Calculated properties

Calculations on C10H10BrO5P (P-1) with r2SCAN+rVV10 shifted to the HSE06 gap yield a Abbe number of 11.